DFT results

With the study of a defect (r²SCAN, against HSE06's band edges), we obtain for the P interstitial in orthorhombic CaZrO$_{3}$ a mid-gap defect formation energy in the most favourable chemical-potential limit of 1.53 eV and an interstitial E$_{f}$ at E$_{F}$ = E$_{g}$/2 (elemental chemical potential) of 1.42 eV.
With the study of a defect (r²SCAN, against HSE06's band edges), we obtain for the Al interstitial in Bi$_{3}$ScO$_{6}$ in R-3 a mid-gap defect formation energy in the most favourable chemical-potential limit of 2.02 eV and an interstitial E$_{f}$ at E$_{F}$ = E$_{g}$/2 (elemental chemical potential) of -3.15 eV.
Calculations on the F interstitial in ZnIn$_{2}$SnAs$_{4}$ in I-42m with the study of a defect (r²SCAN+rVV10, against HSE06's band edges) yield a mid-gap defect formation energy in the most favourable chemical-potential limit of 1.02 eV and an interstitial E$_{f}$ at E$_{F}$ = E$_{g}$/2 (elemental chemical potential) of -2.53 eV.
Calculations on the Na interstitial in BeCdGe$_{2}$As$_{4}$ in I-4 with the study of a defect (r²SCAN, against HSE06's band edges) yield a mid-gap defect formation energy in the most favourable chemical-potential limit of 1.56 eV and an interstitial E$_{f}$ at E$_{F}$ = E$_{g}$/2 (elemental chemical potential) of 0.50 eV.
Calculations on Ag incorporated on the In sublattice in In$_{3}$AlAs$_{4}$ in P-43m with the study of a defect (r²SCAN+rVV10, against HSE06's band edges) yield a mid-gap defect formation energy in the most favourable chemical-potential limit of 1.67 eV.
With the study of a defect (r²SCAN, against HSE06's band edges, with one trapped carrier's self-interaction removed), we obtain for interstitial Zn in GeS2 in I-42d a mid-gap defect formation energy in the most favourable chemical-potential limit of 1.68 eV and an interstitial E$_{f}$ at E$_{F}$ = E$_{g}$/2 (elemental chemical potential) of 0.30 eV.
Calculations on C on As's site in Ba3AlAs3 in Cmce with the study of a defect (r²SCAN+rVV10, against HSE06's band edges) yield a mid-gap defect formation energy in the most favourable chemical-potential limit of 2.05 eV.
Calculations on the Pt interstitial in Cu$_{2}$HgSnSe$_{2}$S$_{2}$ in C2 with the study of a defect (r²SCAN, against HSE06's band edges) yield a mid-gap defect formation energy in the most favourable chemical-potential limit of 2.22 eV and an interstitial E$_{f}$ at E$_{F}$ = E$_{g}$/2 (elemental chemical potential) of 1.21 eV.
With the study of a defect (r²SCAN, against HSE06's band edges), we obtain for the Cu interstitial in α-Bi$_{2}$Mo$_{3}$O$_{12}$ a mid-gap defect formation energy in the most favourable chemical-potential limit of -0.33 eV and an interstitial incorporation energy of copper from its elemental phase, with the Fermi level at the centre of the band gap of -0.33 eV.
With the study of a defect (r²SCAN+rVV10, against HSE06's band edges), we obtain for Al on As's site in As4S5 in P21/m a mid-gap defect formation energy in the most favourable chemical-potential limit of 1.34 eV.
Calculations on the O self-interstitial in orthorhombic Ba$_{2}$In$_{2}$O$_{5}$ with the study of a defect (r²SCAN, against HSE06's band edges, with one trapped carrier's self-interaction removed) yield a mid-gap defect formation energy in the most favourable chemical-potential limit of 0.75 eV and an interstitial E$_{f}$ at E$_{F}$ = E$_{g}$/2 (elemental chemical potential) of -0.35 eV.
Calculations on Tc incorporated on the Ta sublattice in calciotantite (CaTa$_{4}$O$_{11}$) with the study of a defect (r²SCAN, against HSE06's band edges) yield a mid-gap defect formation energy in the most favourable chemical-potential limit of 0.62 eV.
Calculations on the F interstitial in Mg$_{5}$ZnN$_{4}$ in Pmmn with the study of a defect (r²SCAN, against HSE06's band edges, with one trapped carrier's self-interaction removed) yield a mid-gap defect formation energy in the most favourable chemical-potential limit of 2.44 eV and an interstitial E$_{f}$ at E$_{F}$ = E$_{g}$/2 (elemental chemical potential) of -2.74 eV.
Calculations on the I interstitial in Mg$_{2}$HgTe$_{3}$ in Cc with the study of a defect (r²SCAN+rVV10, against HSE06's band edges, with one trapped carrier's self-interaction removed) yield a mid-gap defect formation energy in the most favourable chemical-potential limit of 2.28 eV and an interstitial E$_{f}$ at E$_{F}$ = E$_{g}$/2 (elemental chemical potential) of 1.22 eV.
Calculations on the S interstitial in CsK$_{2}$Au$_{3}$Sb$_{2}$ in R-3m with the study of a defect (r²SCAN+rVV10, against HSE06's band edges) yield a mid-gap defect formation energy in the most favourable chemical-potential limit of 1.37 eV and an interstitial E$_{f}$ at E$_{F}$ = E$_{g}$/2 (elemental chemical potential) of -0.07 eV.
With the study of a defect (r²SCAN, against HSE06's band edges), we obtain for Te incorporated on the Se sublattice in Zn$_{3}$BeSe$_{4}$ in P-43m a mid-gap defect formation energy in the most favourable chemical-potential limit of 0.28 eV.